Compound & Space group & System & Theory & Remark & Result \\
\hline
free pair of neutral aluminum and osmium atoms & - & lowest electronic state found, spin-unrestricted & scalar-relativistic r2SCAN & - & ⟨S**2⟩ at r = 0.6 Å 0.76; ⟨S**2⟩ at r = 0.7 Å 0.93; ⟨S**2⟩ at r = 0.8 Å 0.81; ⟨S**2⟩ at r = 0.9 Å 0.77; ⟨S**2⟩ at r = 1 Å 0.76; ⟨S**2⟩ at r = 1.1 Å 0.76 \\
amorphous In-Ga-O with In:Ga = 1:2 & - & Ga atom (bonded to 4 O; to 5 O without the defect; 2.03 Å from the defect) at an O vacancy holding one H (charge +1; as H on metal; the missing O was bonded to 1 In and 2 Ga; nearest metals Ga at 1.9 Å, Ga at 2.0 Å, In at 2.3 Å, In at 3.3 Å and Ga at 3.5 Å) & r2SCAN & such values missed their lab check; a learned potential made the glass & ⁷¹Ga NMR quadrupolar coupling parameter C_Q -27.4 MHz; quadrupolar asymmetry parameter η$_Q$ 0.81 \\
wurtzite GaN & P63mc & interstitial N, charge 0, spin 1/2, about Cs symmetry, nucleus: Ga with 4 N at 1.88 to 1.94 Å, 1.88 Å from the atom with the most spin & r2SCAN on HSE06 geometries & the isotropic part lacks core polarization; in a test radical the isotropic part was over 25% off the all-electron value & isotropic hyperfine parameter a(⁶⁹Ga) -79.6 MHz; b(⁶⁹Ga) (axial hf term, A∥ = a + 2b) -2.22 MHz \\
W & Im$\bar{3}$m & freestanding 1.12-nm-thick (110)-oriented thin film, 5 atomic layers & PBEsol on rescaled r2SCAN geometries & - & N(E$_F$) 0.700 states/(eV atom) \\
aqueous cleavage of the Si-O bond of Si((CH2)3NH2)(OH)2-OSiH3 (a cluster model of a low-k film or a silane's monolayer) by OH⁻ & - & 3 further explicit waters, etchant at 1 mol/L, associative path & LC-ωPBE-D3(BJ)/SMD//B3LYP-D4 & this method missed its lab check; the change with temperature is unreliable & base-10 logarithm of the per-bond Eyring rate in s⁻¹ at 80 °C and an etchant concentration of 1 mol L⁻¹ 1.5 \\
zincite (ZnO) & - & substitutional niobium impurity at the zinc site, with the pure elements as reservoirs & r2SCAN with HSE06 band edges & an unsure finite-size correction; not checked against measurements & defect formation energy at mid-gap -3.38 eV; stable charge state q at midgap E$_F$ 3 e \\
B1 MgO & - & substitutional nickel impurity at the magnesium site, charge +2, no free-carrier scattering, 1e20 defects/cm³ & r2SCAN + T-matrix and Boltzmann transport & this method missed its lab check on dopants that give free carriers; the defect's scattering is probably a little low & 300 K lattice thermal conductivity with phonon MFPs boundary-limited to 20 nm 16.9 W/(m·K); 300 K lattice thermal conductivity with phonon MFPs boundary-limited to 100 nm 26.5 W/(m·K); 300 K lattice thermal conductivity with phonon MFPs boundary-limited to 1000 nm 35.8 W/(m·K) \\
amorphous multicomponent oxide with In, Ga and Zn cations in a mole ratio of 3:1:1 & - & In atom (neighbours O at 2.11, 2.12, 2.15, 2.18 and 2.24 Å; nearest metal Ga at 3.00 Å; 2.11 Å from the defect) at an O vacancy (charge +1; the missing O was bonded to 3 In; nearest metals In at 2.0 Å, In at 2.1 Å, In at 2.3 Å, In at 3.3 Å and Ga at 3.6 Å) & HSE06 on r2SCAN geometries & not checked against measurements; a learned potential made the glass; it may ionize in a larger cell; this method's Ga and In couplings were 30 to 70% too small in two measured radicals; the isotropic part lacks core polarization; this form is never the stable one in HSE06 & isotropic hyperfine parameter a for In-115 1231 MHz; ¹¹⁵In HFCC (smallest-magnitude principal component) 1192 MHz; intermediate-magnitude principal value of the ¹¹⁵In hyperfine tensor 1195 MHz; ¹¹⁵In hyperfine coupling tensor principal component (largest in magnitude) 1305 MHz \\
SiO$_2$-covered Si(001) (model #2) & - & Si atom (bonded to 4 Si at 2.33 to 2.35 Å; 3.1 Å from the defect's centre; 6.5 Å into the Si from the interface) at interstitial H (charge +1; 7.3 Å into the Si from the interface) in a stack & r2SCAN ΔSCF on HSE06 geometries & atoms' shifts narrowly missed their lab check; one small model of the interface; the frozen core made Si's shifts 12% too large in test molecules & binding-energy shift of the Si 2p photoemission line from its mean position in the defect-free Si interior 0.36 eV \\
α-cristobalite SiO$_2$(101) slab bearing 4.9 NH$_2$ per square nanometer of surface & - & band of the C-H stretch of CH2 bonded to C and N (the lower in wavenumber of 2 such; 5 modes per cell) at the reacting site after the step N-H* + Hf(NEtMe)4 → N-Hf(NEtMe)3* + HNEtMe, 1.6 nm² cell & rev-vdW-DF2 & one of several forms of this termination; the product may have lower forms & ⟨d⟩ of the stretching bonds 1.113 Å \\
amorphous In-Ga-O with In:Ga = 1:5 & - & O atom (bonded to 2 In and 2 Ga; 3.35 Å from the defect) at interstitial H (charge -1; as a hydroxyl; nearest metals Ga at 2.5 Å, Ga at 2.5 Å, Ga at 2.7 Å, Ga at 3.0 Å and Ga at 3.1 Å) & r2SCAN & not checked against measurements; a learned potential made the glass; metals trap two of the electrons, and in HSE06 such forms are almost never as stable as charge +1; includes a lasting rearrangement of the glass; without the cell's charged background, about 0.2 eV higher per unit of positive charge; with the core hole its sign may differ & initial-state O 1s core-level shift (CLS) from the mean O binding energy in the defect-free film 0.29 eV; O 1s BE shift (initial state only, same atom, defective minus pristine) 0.31 eV \\
gaseous AlF & - & name: aluminium monofluoride & ωB97M-V//ωB97X-D3(BJ) & - & VIE 9.81 eV; adiabatic ionization energy (AIE) 9.76 eV \\
the product complex of the gas-phase protolysis MoF6 + N2H4 → Mo(NH2NH)F5 + HF & - & singlet & ωB97X-D3(BJ) & - & entropy change from the isolated reactants at 298 K and 1 bar -138.5 J/(mol K); total Hirshfeld charge of the reactant 1 fragment -0.36 e \\
free pair of neutral copper and mercury atoms & - & lowest electronic state found, relative to the separate atoms & scalar-relativistic PBE0 & not checked against measurements & interaction energy at a separation of 0.8 Å 481.5 eV; interaction energy at a separation of 0.9 Å 295.9 eV; interaction energy at a separation of 1 Å 187.0 eV; interaction energy at a separation of 1.1 Å 120.1 eV; interaction energy at a separation of 1.2 Å 77.44 eV; interaction energy at a separation of 1.3 Å 49.74 eV \\
Al(111) + 3.6 O/nm² (adsorbed on the bare surface) & - & 0.83 nm² cell & rev-vdW-DF2//r2SCAN+rVV10 & r2SCAN+rVV10 missed its lab check on level shifts & φ 4.21 eV; modification-induced work function change, ΔΦ -0.03 eV \\
Cl on O's site in amorphous In-Ga oxide (In:Ga = 2:1) & - & charge +1, as a chloride ion, with Cl bonded to Ga at 2.29 Å, Ga at 2.31 Å & r2SCAN & a learned potential made the glass & highest defect-mode frequency in the harmonic, fixed-host approximation 321 cm-1; Bader partial charge on that chlorine -0.63 e \\
the gas-phase dissociative ionization e⁻ + ZnCl2(NMe3) → ZnCl2⁺ + NMe3 + 2 e⁻ & - & - & r2SCAN-D4//ωB97X-D3(BJ) & not checked against measurements & minimum energy thermochemically required for the reaction at 0 K 12.34 eV \\
Mo(110) (bare) against a-Si$_3$N$_4$ terminated by NH$_2$ at 4.3 per nm² and NH at 4.3 per nm² & - & initial uptake of bis(tert-butylimido)bis(dimethylamido)molybdenum after the inhibitor bis(dimethylamino)dimethylsilane (100 Pa; a layer with a one-molecule gap in each cell wherever it stays), precursor at 10 Pa & transition-state theory on rev-vdW-DF2//r2SCAN+rVV10 (no better than guessing on published processes) & this method missed its lab check on sticking probabilities; first steps on ideal surfaces, not a film's selectivity; one patch of a glass that a learned potential made; the limits are for a further step that takes 1 s or no time; the slab has a lower form; this approach missed its lab check on selectivity; uptake on Mo(110) is rough & lower bound on log10 of the ratio of uptake rates, Mo(110) to Si$_3$N$_4$, at 150 °C 3.0; lower bound on log10 of the ratio of uptake rates, Mo(110) to Si$_3$N$_4$, at 250 °C -0.3; lower bound on log10 of the ratio of uptake rates, Mo(110) to Si$_3$N$_4$, at 350 °C -2.6; maximum log10 ratio of uptake rates, Mo(110) over Si$_3$N$_4$, at 150 °C (upper bound) 6.9; maximum log10 ratio of uptake rates, Mo(110) over Si$_3$N$_4$, at 250 °C (upper bound) 6.4; maximum log10 ratio of uptake rates, Mo(110) over Si$_3$N$_4$, at 350 °C (upper bound) 5.2 \\
reduced-density amorphous InGaZnO$_4$ (ρ = 4.75 g cm⁻³) & - & H atom (neighbours Ga at 1.60 Å (which has 3 O), Zn at 1.77 Å (3 O); nearest O at 2.76 and 2.77 Å) at an O vacancy holding one H (charge -1; as H on metal; the missing O was bonded to 1 Ga and 3 Zn; nearest metals Ga at 1.7 Å, Zn at 1.8 Å, Zn at 2.1 Å, Ga at 3.7 Å and In at 3.7 Å) & LAK on r2SCAN geometries & such values missed their lab check, which had only other elements; a learned potential made the glass; it may ionize in a larger cell; metals trap two of the electrons, and in HSE06 such forms are almost never as stable as charge +1 & ²H C_Q 0.078 MHz; quadrupolar asymmetry parameter η$_Q$ 0.30 \\
gaseous W(iPr)F5 & - & name: pentafluoro(isopropyl)tungsten & binary-encounter-Bethe (BEB) theory on Hartree-Fock orbitals with an ωB97M-V threshold & not checked against measurements; Hartree-Fock's electronic state may differ from DFT's & Maxwellian electron-impact ionization rate coefficient at T$_e$ = 2 eV 8.9e-17 m³/s; Maxwellian electron-impact ionization rate coefficient at T$_e$ = 3 eV 1e-15 m³/s; Maxwellian electron-impact ionization rate coefficient at T$_e$ = 5 eV 9.3e-15 m³/s; Maxwellian electron-impact ionization rate coefficient at T$_e$ = 10 eV 6.8e-14 m³/s \\
rutile IrO$_2$ & - & - & RPBE & not checked against measurements & EPC constant λ 0.161; a-axis transport EPC constant 0.175; λ$_{tr}$,c 0.164; Allen-Dynes logarithmic average phonon frequency 45.3 meV \\
gaseous HfCl3(NCMe) & - & name: (acetonitrile)trichlorohafnium & ωB97M-V//ωB97X-D3(BJ) & not checked against measurements & adiabatic EA 1.67 eV \\
the reaction Al(N(CH3)2)2(CH3)* → Al(N(CH3)2)2* + CH3* on Al-terminated Al3Ta(110) & - & - & rev-vdW-DF2 & - & d(Al–C) at the transition state for the bond being cleaved 3.77 Å; magnitude of the imaginary frequency at the transition state in the rigid-slab approximation 149 cm-1; zero-point energy correction to the forward activation energy -0.07 eV \\
rutile TiO$_2$ with 2 Ti replaced by Al and 1 oxygen vacancy in a supercell of 16 formula units & - & lowest arrangement found, (001) film at +1% biaxial strain, space group Cm, the ideal rutile cell's axes a ≤ b & r2SCAN+rVV10 & not checked against measurements; the rutile cell can't hold a distortion that may lower it; functionals disagree on whether it's polar; the cell is polar, so this may be a frozen ferroelectric's response; undoped rutile TiO2 comes out much too soft; includes local shifts around the defects & ionic polarisation using formal charges 7.4 μC/cm² \\
Mo(110)-(2×1)-O surface (0.5 ML, threefold hollow sites) & - & reaction NH3 → NH2* + H* (dissociative adsorption), 1.12 nm² cell & RPBE//r2SCAN+rVV10 & not checked against measurements & pre-reaction adsorption energy, negative when bound -0.54 eV; energy of reaction, from isolated reactants to product 0.00 eV; product energy referenced to the separated reactants, at the energetically preferred site found -0.56 eV \\
AlSb & F-43m & C on Al's site & r2SCAN+rVV10 & - & carbon Bader net charge at a total defect charge of +1 -1.04 e; carbon Bader net charge at a total defect charge of 0 -0.96 e; carbon Bader net charge at a total defect charge of -1 -0.88 e \\
N$_2$/Si(100)-(2×1) with OH and H on opposite ends of each dimer and every OH on the same side of the row & - & coverage 0.85 per nm², intact & r2SCAN+rVV10 & - & slab deformation energy 0.02 eV; molecular deformation energy on adsorption 0.00 eV; interaction energy between the distorted adsorbate and distorted surface -0.15 eV; nonlocal dispersion component of E$_{ads}$ -0.07 eV; ΔZPE_ads 0.02 eV; harmonic wavenumber of the highest-frequency adsorbate mode 2432 cm-1 \\
gas-phase dissociative ionization e⁻ + ZrMeCl3 → ZrMeCl2⁺ + Cl + 2 e⁻ & - & - & CCSD(T)//ωB97X-D3(BJ) & not checked against measurements & minimum energy thermochemically required for the reaction at 0 K 12.46 eV \\
free pair of neutral manganese and iridium atoms & - & lowest electronic state found, head-on collision, by centre-of-mass energy & scalar-relativistic CCSD(T) & not checked against measurements; lacks spin-orbit coupling, which matters here; less sure, as one determinant describes the pair poorly & distance of closest approach r$_0$ at E = 1 eV 1.776 Å; distance of closest approach r$_0$ at E = 3 eV 1.677 Å \\
amorphous Ga-Zn-O with Ga:Zn = 2:1 & - & Zn atom (bonded to 4 O at 1.90 to 2.07 Å), defect-free, quenched sample 2 & LAK on r2SCAN geometries & such values missed their lab check; a learned potential made the glass & C_Q(⁶⁷Zn) -17.5 MHz \\
distorted form of the adsorbate-free c-TaN(100) surface & - & F atom (in C4F6; bonded to C; F-C 1.29 Å; one of 2 alike) of reacted octafluorocyclobutane (split into C4F6 (on Ta) and 2 × F (on Ta)), coverage 0.65 per nm² & RPBE ΔSCF on r2SCAN+rVV10 geometries & not checked against measurements; the thin slab distorts; the surface is metastable, as it has a lower form; the slab is probably too thin, so it may be 0.4 eV off; other products may be lower & F 1s XPS chemical shift referenced to F bonded to C in the free C$_4$F$_8$ molecule after addition of the adsorbate-free surface's work function -2.31 eV \\
Cl-passivated Si(001)-2×1 & - & reaction GeCl2(g) + Cl* → GeCl3* (insertion in a surface bond) at a surface Ge atom next to Si, 2.36 nm² cell & r2SCAN+rVV10 & - & outward dipole moment of the cell at the transition state relative to the unreacted surface -0.24 e Å; net Hirshfeld charge on the reacting Cl centre at the saddle point -0.11 e; change in the cell's outward dipole (with the products adsorbed, from the surface before the step) -0.05 e Å \\